Computed values

When a 2D slab of magnesium lead iodide (MgPb₂I₆) [C2/m] (1-layer-thick film) is calculated with MACE-MPA-0+D3(BJ) (machine-learned potential), the formation enthalpy is -1.03 eV per atom. When scandium bismuth selenide (ScBi₃Se₆) [P2₁/m] is calculated with HSE06 (remark: doubtful: it includes the strain energy of another functional's geometry), the formation enthalpy is -0.69 eV per atom. When Ge₆As₄SbP [Cm] is calculated with PET-OMat-S+D3(BJ) (machine-learned potential), the formation enthalpy is 0.02 eV per atom. When Mg4ZnCd3Te8 [C2] is calculated with PET-OMat-S+D3(BJ) (machine-learned potential), the formation enthalpy is -0.58 eV per atom. We ran r²SCAN+SOC on niobium gallium germanide (Nb₄GaGe) [P4/mcc] (remark: doubtful: it includes the strain energy of another functional's geometry) and found that its formation enthalpy is -0.39 eV per atom. When calcium tin nitride (Ca₄Sn₂N) [I4₁/amd] is calculated with HSE06 (remark: doubtful: it includes the strain energy of another functional's geometry), the formation enthalpy is -0.73 eV per atom. When a 2D slab of ZrGeSSe₃ [Cmc2₁] (1-layer-thick film) is calculated with rVV10, the formation enthalpy is -0.73 eV per atom. We ran optB88-vdW on TiPd7 [I4/mmm] (remark: doubtful: it includes the strain energy of another functional's geometry) and found that its formation enthalpy is -0.38 eV per atom. We ran SOGGA on Ca2Zn3Al [Cm] (remark: doubtful: it includes the strain energy of another functional's geometry) and found that its formation enthalpy is -0.25 eV per atom. We ran LDA on SrCaCo4Ga2B2 [C2] (remark: doubtful: it includes the strain energy of another functional's geometry) and found that its formation enthalpy is -0.20 eV per atom. When MoReTiS₃Se₃ [Cm] is calculated with HSE06+D3(BJ) (remark: doubtful: it includes the strain energy of another functional's geometry), the formation enthalpy is -0.93 eV per atom. We ran r2SCAN on CsK2Br3 [Immm] and found that its formation enthalpy is -2.07 eV per atom. We ran optPBE-vdW on AgBaSbSe₃ [P2₁/m] (remark: doubtful: it includes the strain energy of another functional's geometry) and found that its formation enthalpy is -0.84 eV per atom. We ran r²SCAN+rVV10+SOC on hafnium zirconium iridium nitride (Hf₂ZrIrN) [Cmcm] (remark: doubtful: it includes the strain energy of another functional's geometry) and found that its formation enthalpy is -1.33 eV per atom. We ran PBEsol on RhPdZnAl [P4mm] and found that its formation enthalpy is -0.79 eV per atom. We ran PBEsol on SrRh2Zn2 [I4/mmm] and found that its formation enthalpy is -0.26 eV per atom. We ran revTPSS on MoPt₄ intermetallic [I4/mmm] (remark: doubtful: it includes the strain energy of another functional's geometry) and found that its formation enthalpy is -0.20 eV per atom. We ran PBEsol on strontium palladium phosphide (SrPdP) [Amm2] and found that its formation enthalpy is -1.04 eV per atom. We ran PBEsol on Zr₃CoAl₃Sn₂ intermetallic [P-62m] and found that its formation enthalpy is -0.53 eV per atom. We ran r²SCAN+rVV10 on nickel gallium sulfide (Ni₂GaS₃) [Cc] and found that its formation enthalpy is -0.60 eV per atom. When ZnPb3Si2 [Pn-3m] is calculated with WC, the formation enthalpy is 0.40 eV per atom. We ran LDA on Zr₂PS₂ [R-3m] and found that its formation enthalpy is -1.69 eV per atom. When LaY2In3Se6 [C2/m] is calculated with r2SCAN, the formation enthalpy is -1.53 eV per atom. We ran r2SCAN on Zr₂Zn₃ intermetallic [Fdd2] and found that its formation enthalpy is -0.29 eV per atom. We ran PET-OMat-S (machine-learned potential) on In₃P₂Sb [Pmm2] and found that its formation enthalpy is -0.15 eV per atom. We ran BLYP on normal spinel manganese gallium oxide (remark: not the ground state; doubtful: it includes the strain energy of another functional's geometry) and found that its formation enthalpy is -1.83 eV per atom. We ran AM05 on hafnium zirconium niobium nitride (HfZrNbN₂) [R3m] (remark: doubtful: it includes the strain energy of another functional's geometry) and found that its formation enthalpy is -1.57 eV per atom. When Sc₆Pd₄CuAg intermetallic [I4/mmm] is calculated with PET-MAD-S 1.6 (machine-learned potential), the formation enthalpy is -0.70 eV per atom. When Zr3Fe2Ir [P4/mmm] is calculated with HSE06 (remark: doubtful: it includes the strain energy of another functional's geometry), the formation enthalpy is -0.32 eV per atom. When Al₂CdZnAg₄Te₈ [C2] is calculated with LDA (remark: doubtful: it includes the strain energy of another functional's geometry), the formation enthalpy is -0.11 eV per atom. When Sc₃NiZn₂ intermetallic [Cmmm] is calculated with PET-OMat-S (machine-learned potential), the formation enthalpy is -0.42 eV per atom. When Mo₃S₂SeTe₃ [Cm] is calculated with r²SCAN+rVV10, the formation enthalpy is -0.61 eV per atom.